{"compound": "the reaction CHCHO* + O* → CHCO* + OH* on Rh(211)", "method": "harmonic transition-state theory on RPBE//rev-vdW-DF2", "common logarithm of the rate constant of the forward reaction in s⁻¹ per site, at 200 °C and unit coverages": -4.8, "common logarithm of the rate constant of the forward reaction in s⁻¹ per site, at 300 °C and unit coverages": -1.7, "common logarithm of the rate constant of the forward reaction in s⁻¹ per site, at 400 °C and unit coverages": 0.5, "log10 of the backward rate constant in site⁻¹ s⁻¹ at 300 °C and unit coverages": -5.7}
{"compound": "reaction CoCp2* → Co(cyclo[CCHCHCHCH])(Cp)* + H* on Co/Si-terminated CoSi(100)", "method": "harmonic transition-state theory on RPBE//rev-vdW-DF2", "log10 k_f(200 °C) in s⁻¹": 9.4, "log10 k_f(300 °C) in s⁻¹": 9.9, "log10 k_f(400 °C) in s⁻¹": 10.3, "log10 of the backward rate constant in site⁻¹ s⁻¹ at 300 °C and unit coverages": 10.2, "log₁₀ of the surface reaction probability per collision from the gas phase at 300 °C": -6.4}
{"compound": "elementary step CCHCC* + * → CHC* + C2* on Co(0001)", "method": "harmonic transition-state theory on rev-vdW-DF2", "remark": "this method missed its lab check on barriers", "log10 k_f(200 °C) in s⁻¹": 1.1, "log10 k_f(300 °C) in s⁻¹": 3.3, "log10 k_f(400 °C) in s⁻¹": 4.8, "log10 of the backward rate constant in site⁻¹ s⁻¹ at 300 °C and unit coverages": 4.6}
{"compound": "Mo(NO)_ads → Mo_ads + NO_ads on molybdenum (111)", "method": "harmonic transition-state theory on optB88-vdW//rev-vdW-DF2", "remark": "the same calculation in rev-vdW-DF2 missed its lab check on barriers; only an estimate, as no saddle converged", "log10 k_f(200 °C) in s⁻¹": 10.2, "log10 k_f(300 °C) in s⁻¹": 10.7, "log10 k_f(400 °C) in s⁻¹": 11.0, "log10 of the backward rate constant in site⁻¹ s⁻¹ at 300 °C and unit coverages": 8.8}
{"compound": "reaction cyclo[CH(SiH2)CHCHCHCH]* → cyclo[CH(SiH)CHCHCHCH]* + H* on Si-terminated C49-TiSi2(021) (axes a < c < b)", "method": "harmonic transition-state theory on RPBE//rev-vdW-DF2", "remark": "the saddle has no imaginary mode on a rigid slab; the surface itself rearranges; the barrier may be too low, as DFT didn't follow the whole path", "log10 k_f(200 °C) in s⁻¹": 7.8, "log10 k_f(300 °C) in s⁻¹": 8.7, "log10 k_f(400 °C) in s⁻¹": 9.4, "log10 of the backward rate constant in site⁻¹ s⁻¹ at 300 °C and unit coverages": 2.4}
{"compound": "surface dissociation step IrH(PF3)2* + * → Ir(PF3)2* + H* on Al/Ir-terminated IrAl(110)", "method": "harmonic transition-state theory on r²SCAN+rVV10//rev-vdW-DF2", "remark": "the same calculation in rev-vdW-DF2 missed its lab check on barriers", "log10 k_f(200 °C) in s⁻¹": 12.8, "log10 k_f(300 °C) in s⁻¹": 12.9, "log10 k_f(400 °C) in s⁻¹": 12.9, "log10 of the backward rate constant in site⁻¹ s⁻¹ at 300 °C and unit coverages": 9.1}
{"compound": "SiOH_ad → OH_ad + Si_ad on Si-terminated Mo5Si3 (110)", "method": "harmonic transition-state theory on optB88-vdW//rev-vdW-DF2", "remark": "the same calculation in rev-vdW-DF2 missed its lab check on barriers", "log10 k_f(200 °C) in s⁻¹": 1.6, "log10 k_f(300 °C) in s⁻¹": 3.5, "log10 k_f(400 °C) in s⁻¹": 4.9, "log10 of the backward rate constant in site⁻¹ s⁻¹ at 300 °C and unit coverages": 7.8}
{"compound": "the reaction NH3* → NH2* + H* on Ir(111)", "method": "harmonic transition-state theory on RPBE//rev-vdW-DF2", "log10 k_f(200 °C) in s⁻¹": 0.0, "log10 k_f(300 °C) in s⁻¹": 2.2, "log10 k_f(400 °C) in s⁻¹": 3.8, "log10 of the backward rate constant in site⁻¹ s⁻¹ at 300 °C and unit coverages": 5.9, "log₁₀ of the surface reaction probability per collision from the gas phase at 300 °C": -7.7}